- CrP2(100) surface (C2/m, monoclinic), t_film = 7.1 Å: PBEsol+DMFT long-time d-shell moment in the paramagnet (maximum over sites) 0.408 μB, maximum equal-time d-shell moment 1.956 μB, quasiparticle mass enhancement 1/Z 1.343